Simulation summary

compound	space group	case	theory	remark	result	measured
rhombohedral ordered ZnIn$_{0.5}$Ga$_{1.5}$O$_{4}$	R-3m	-	SevenNet-0 (machine-learned potential)	without LO-TO splitting	ω$_{max}$(Γ) 624 cm⁻¹	-
rhombohedral BaCu$_{2}$Al	R-3m	ε = +2.25% along [0001], all other strain components zero	PBEsol	-	lowest zone-centre optic mode frequency (negative when imaginary) 52.62 cm⁻¹	-
monoclinic chromium diarsenide (CrAs$_{2}$)	C2/m	+1.5% uniaxial deformation along [001]	HSEsol	-	near-Fermi-level density of states (DOS, window half-width ≈ 0.2 eV) 0.111 states/eV per atom; E$_{strained}$ − E$_{unstrained}$ 2.946 meV/atom; uniaxial stress (+ tensile, − compressive) 4.324 GPa	-
KHI2	C2/c	-	LDA	-	E$_{form}$ -1.00 eV/atom	-
ZrMo2B2	I4/mmm	-	PBEsol	-	cell volume per atom 12.7 Å³ per atom	-
monoclinic ordered InGaS$_{2.5}$Se$_{0.5}$	C2	ε = -4.5% along [100], all other strain components zero	LDA	-	calculated energy band gap 0.18 eV	-
monoclinic ordered Zn$_{0.5}$Cd$_{0.5}$SnPAs	C2	-	PBEsol	-	lowest zone-centre optic mode frequency (negative when imaginary) 56.82 cm⁻¹	-
rhombohedral KNa$_{2}$Cu$_{3}$P$_{2}$	R-3m	-	PBEsol	-	Debye temperature Θ$_{D}$ from the average sound velocity 318.1 K	-
HfTa3CN3	P3m1	-	r2SCAN+SOC	-	near-Fermi-level density of states (DOS, window half-width ≈ 0.2 eV) 0.357 states/eV per atom	-
orthorhombic YGa	Cmcm	-	PET-MAD-S 1.6 (machine-learned potential)	without LO-TO splitting	ω$_{max}$(Γ) 197 cm⁻¹	-
MgS	P42/mnm	-	HSE06+BSE	-	refractive index n at 589 nm with electron-hole interaction 2.197	MgS (Fm-3m): refractive index = 2.268 (at 589 nm, 298 K)
monoclinic ordered Rb$_{0.5}$Cs$_{0.25}$K$_{0.25}$AgSe	C2/m	-	PET-OMat-S (machine-learned potential)	-	E$_{form}$ -0.69 eV/atom	-
monoclinic CsTlSe	C2/m	-	PBEsol	without LO-TO splitting	ω$_{max}$(Γ) 125 cm⁻¹	-
monoclinic GeSSe	P2$_{1}$/m	-	PBEsol+SOC	-	calculated energy band gap 0.00 eV	-
tetragonal ordered Hf$_{0.5}$Ti$_{0.5}$PdCuAl	P-4m2	-	WC	-	near-Fermi-level density of states (DOS, window half-width ≈ 0.2 eV) 0.465 states/eV per atom	-
cubic ordered Ba$_{0.5}$Sr$_{0.5}$FeO$_{3}$	Fm-3m	-	HSE06	-	near-Fermi-level density of states (DOS, window half-width ≈ 0.2 eV) 0.083 states/eV per atom; degree of spin polarisation around E$_{F}$ 100 %; largest atomic spin magnetic moment 3.682 Bohr magnetons	-